amorphous SiO2 with 4.1×10¹⁴ OH/cm², reaction MoOF4 → MoOF3* + F* at a full inhibitor layer of (dimethylamino)trimethylsilane (bound by SiMe3(NMe2) + H* → SiC3H9* + C2H7N; 2.8 per nm²), 1.45 nm² cell, gas at 10 Pa by transition-state theory on optB88-vdW//r2SCAN+rVV10 (remark: not checked against measurements; a product has no bond to the surface, and might desorb; an unconfirmed saddle; one patch of a glass that a learned potential made; the product can fall back, so it assumes a further step that takes 1 s; the slab has a lower form; with estimated vibrations) => log10 of the site-normalised net rate (s⁻¹) at 250 °C, parallel reactions not considered -8.3, log10 of the site-normalised net rate (s⁻¹) at 400 °C, parallel reactions not considered -9.0, log10 of the site-normalised net rate (s⁻¹) at 550 °C, parallel reactions not considered -9.9